Simulation summary

- initially bare cubic TaN(100), then modified (N replaced by 3 Cl: 5.2 per nm²), recoil ejection of Cl from the surface, kick along the outward normal to the Cl atom, which has 4 Cl-Ta bonds to the surface and is outermost, 0.77 nm² cell at 0 K, one trajectory after a recoil of 5.059 eV: r2SCAN molecular dynamics (remark: the fragment may still share charge with the slab where its flight was stopped) kinetic energy of the Cl along the normal (at 10 fs) 4.53 eV, kinetic energy of the Cl along the normal (at 21.41 fs) 3.56 eV, kinetic energy of the Cl along the normal (at 34.43 fs) 2.66 eV, kinetic energy of the Cl along the normal (at 46.85 fs) 2.08 eV, kinetic energy of the Cl along the normal (at 63.48 fs) 1.59 eV, kinetic energy of the Cl along the normal (at 80.32 fs) 1.32 eV
- dissociation of adsorbed SiH2F into adsorbed SiH2 and F on Ni/Si-terminated NiSi(010) (b < a < c setting): harmonic transition-state theory on optB88-vdW//rev-vdW-DF2 (remark: the same calculation in rev-vdW-DF2 missed its lab check on barriers) log10 of the backward rate constant in s⁻¹ (300 °C, per site at unit coverages) 4.9
- gaseous GaCl3(C2H4), name: trichloro(ethylene)gallium: G0W0@ωB97X-D3(BJ)//ωB97X-D3(BJ) binding energy of occupied level 1 (counted from the highest, with levels of like energy grouped) 11.4 eV
- polar orthorhombic (Pca21) Hf0.75Zr0.25O2 with Sc on 12.5% of the cation sites and compensating vacancies on 3.12% of the O sites, stress-free, one quasi-random Hf21Zr7Sc4O62 cell, lowest unconstrained path found for polarization reversal in 32 formula units: DFT (LDA) (remark: not checked against measurements) switching barrier 18.4 meV per formula unit
- V_O+NH near the interface of amorphous HfO2 on amorphous In2O3, 1.3 Å into the amorphous In2O3 from interface 1: TASK (remark: one site in one model; the glass itself may hold the carrier; the passivant doesn't stay bonded at the defect; the defect moves or rebonds away from this site; includes a wider rearrangement of the stack; an unsure charge correction; its depth differs with its charge; the same calculation in HSE06 missed its lab check) transition level above valence band of amorphous In2O3 (+6/+5) 1.14 eV
- solid Cu3(C9H24N3Si2)2(hmds) (C9H24N3Si2 has SMILES CN(C)C(=N[Si](C)(C)C)[N-][Si](C)(C)C), molecular crystal, space group C2/c, 2 formula units per primitive cell: r2SCAN+rVV10//rev-vdW-DF2 (remark: the same calculation in rev-vdW-DF2 missed its lab check on differences between like compounds; melting and decomposition are ignored) log10 of the vapor pressure in Pa (25 °C) -11.4, log10 of the vapor pressure in Pa (200 °C) -0.1, log10 of the vapor pressure in Pa (250 °C) 1.7, log10 of the vapor pressure in Pa (300 °C) 3.1, sublimation temperature at a vapor pressure of 1 Torr 538 K
- monoclinic ZrO2 (P21/c), Sr on Zr's site, charge -1, spin 1/2, about C1 symmetry, nucleus: Zr with 7 O at 2.03 to 2.44 Å, 2.04 Å from the atom with the most spin: r2SCAN on HSE06 geometries (remark: this charge is never the stable one; the isotropic part is numerically unsure by about 3 MHz; the isotropic part lacks core polarization; in a test radical the isotropic part was over 25% off the all-electron value) isotropic ⁹¹Zr hyperfine coupling a 12.5 MHz
- InGaZnO4 quenched into the amorphous state at 3 K ps⁻¹, O atom (bonded to 3 In; 2.90 Å from the defect) at an O vacancy with one H 2.3 Å away (charge -1; as H on metal; the missing O was bonded to 2 In and 1 Ga; the metals nearest to the vacant site are Ga at 1.4 Å, In at 1.8 Å, In at 2.2 Å, Ga at 3.3 Å and Zn at 3.5 Å): DFT-r2SCAN (remark: not checked against measurements; a learned potential made the glass; metals trap two of the electrons, and in HSE06 such forms are almost never as stable as charge +1; without the cell's charged background, about 0.2 eV higher per unit of positive charge; with the core hole its sign may differ) initial-state O 1s binding-energy shift (relative to its element's mean in the defect-free film) -0.45 eV, initial-state O 1s binding-energy shift (relative to the same atom without the defect) 0.02 eV
- β-Si3N4 (P63/m), C on N's site next to Ge on Si's site, in its lowest form at each charge: DFT-r2SCAN (remark: not checked against measurements) relaxation volume (charge -1, Fermi level at the valence band top) 7.7 Å³, relaxation volume (charge -1, Fermi level at the conduction band bottom) 5.4 Å³, slope of the formation energy with tensile biaxial strain in the (001) plane (charge -1, Fermi level at the valence band top) -165 meV/%, slope of the formation energy with tensile strain under uniaxial stress along [100] (charge -1, Fermi level at the valence band top, minimum over orientations) -81 meV/%, slope of the formation energy with tensile strain under uniaxial stress along [100] (charge -1, Fermi level at the valence band top, maximum over orientations) 18 meV/%
- gaseous ZnEt2(SMe2), name: (dimethyl sulfide)diethylzinc: G0W0@ωB97X-D3(BJ)//ωB97X-D3(BJ) (remark: not checked against measurements) binding energy of occupied level 2 (counted from the highest, with levels of like energy grouped) 8.8 eV, binding energy of occupied level 3 (counted from the highest, with levels of like energy grouped) 10.6 eV, binding energy of occupied level 4 (counted from the highest, with levels of like energy grouped) 11.7 eV, binding energy of occupied level 5 (counted from the highest, with levels of like energy grouped) 11.8 eV, binding energy of occupied level 6 (counted from the highest, with levels of like energy grouped) 12.0 eV, binding energy of occupied level 7 (counted from the highest, with levels of like energy grouped) 12.1 eV
- perovskite BaTiO3 with 1 La for Ba and 1 Al for Ti in 8 formula units, one quasi-random cell, stress-free, space group R3m: HSE06 on r2SCAN+rVV10 geometries (remark: not checked against measurements) calculated band gap 3.60 eV
- HfN (Fm-3m, no. 225), free-standing wire, 0.62 nm across and running along [100],, 12 atoms per repeat, as Hf6N6, 300 K, current along the wire: PBEsol + non-self-consistent spin-orbit coupling on rescaled r2SCAN geometries (remark: not checked against measurements) ballistic conductance (Fermi level shifted by -0.2 eV) 4.19 G₀, ballistic conductance (Fermi level shifted by -0.1 eV) 4.92 G₀, ballistic conductance (Fermi level shifted by +0.1 eV) 5.44 G₀, ballistic conductance (Fermi level shifted by +0.2 eV) 5.95 G₀